DFT results

[HSE06 hybrid DFT] interstitial indium near the interface between amorphous Al2O3 and the underlying amorphous InGa3Zn2O8, 2.8 Å into the amorphous InGa3Zn2O8 from interface 1, bonded to 6 O at charge +3, bonded to 1 Ga + 3 O at charge +1 (remark: one site in one model): net spin moment (charge state +3) = 0.00 μB, length of the In atom's shortest bond, to O (charge state +3) = 2.063 Å, intrinsic atomic orbital (IAO) charge of the In atom (charge state +3) = 1.22 e
[HSE06 hybrid DFT] Zn on Ga's site with added H near the interface of Al2O3 on GaN(0001), d = 3.4 Å into GaN, interface 1: Ga-polar GaN(0001)/Al2O3 (remark: one site in one model): net spin moment (charge state 0) = 0.00 μB
[HSE06 hybrid DFT] an O vacancy near the interface of Al2O3 on Si(001), 2.3 Å into the amorphous Al2O3 from interface 2, the lower (001) face of Si against Al2O3, at a site bonded to 3 Al (remark: one site in one model): net spin moment (charge state +1) = 1 μB, shortest distance across the vacancy, Al-Al (charge state +1) = 3.28 Å, largest Hirshfeld spin of one atom, on Al (charge state +1) = 0.53 μB
[HSE06 hybrid DFT] a Si vacancy near the interface of HfO2/SiO2 on Si(110), 2.8 Å into the Si from interface 1, the upper (110) face of Si against SiO2, at a site bonded to 4 Si (remark: one site in one model): net spin moment (charge state 0) = 0.00 μB, shortest distance across the vacancy, Si-Si (charge state 0) = 2.45 Å
[HSE06 hybrid DFT] Ge_2O≡Ge• dangling bond with added SH, near the Al2O3/Ge(001) interface, depth 0.8 Å in the Ge, upper (001) face against Al2O3, interface 1 (remark: one site in one model): net spin moment (charge state 0) = 0.00 μB
[HSE06 hybrid DFT] near-interface O vacancy complexed with 2 H atoms at a-Al2O3/β-Ga2O3(-201), in the amorphous Al2O3, 3.1 Å away from interface 1 (remark: one site in one model; its depth differs with its charge): net spin moment (charge state +2) = 0.00 μB
[HSE06 hybrid DFT] V_O–2F complex near the a-HfO2/a-SiO2 interface in model 2, in the amorphous HfO2, 1.0 Å away from interface 1 (remark: one site in one model): net spin moment (charge state 0) = 0.00 μB
[HSE06+D3(BJ)] S vacancy decorated with 2 F atoms in the interfacial region of amorphous HfO2 on monolayer WS2, 1.5 Å from interface 1 in monolayer WS2 (remark: one site in one model): net spin moment (charge state 0) = 0.00 μB
[HSE06 hybrid DFT] C on Si's site near the interface of nitrided SiO2 on the polar faces of 4H-SiC, C-face 4H-SiC(000-1) with nitrided SiO2, site bonded to 4 O in the amorphous SiO2, 2.7 Å from interface 2 (remark: one site in one model): net spin moment (charge state 0) = 0.00 μB, length of the C atom's shortest bond, to O (charge state 0) = 1.371 Å, intrinsic atomic orbital (IAO) charge of the C atom (charge state 0) = 0.82 e
[HSE06 hybrid DFT] near-interface Si vacancy in SiO2/Si0.75Ge0.25(110) with the Si0.75Ge0.25 strained to match Si, depth 8.7 Å in Si0.75Ge0.25 from interface 1, 4 Si nearest neighbours (remark: one site in one model): net spin moment (charge state +1) = 1 μB, shortest distance across the vacancy, Si-Si (charge state +1) = 2.93 Å, largest Hirshfeld spin of one atom, on Si (charge state +1) = 0.42 μB
[HSE06 hybrid DFT] In on Al's site near the interface of amorphous Al2O3 on amorphous InGaZnO4, 2.0 Å into the amorphous Al2O3 from interface 2, at a site bonded to 4 O (remark: one site in one model): net spin moment (charge state 0) = 0.00 μB, length of the In atom's shortest bond, to O (charge state 0) = 1.975 Å, intrinsic atomic orbital (IAO) charge of the In atom (charge state 0) = 1.29 e
[HSE06+D3(BJ)] interstitial O near the interface of amorphous SiO2 on monolayer MoS2, 0.1 Å into the monolayer MoS2 from interface 1, bonded to 1 S at charge 0, bonded to 1 S at charge -2 (remark: one site in one model): net spin moment (charge state 0) = 0.00 μB, length of the O atom's shortest bond, to S (charge state 0) = 1.477 Å, intrinsic atomic orbital (IAO) charge of the O atom (charge state 0) = -0.86 e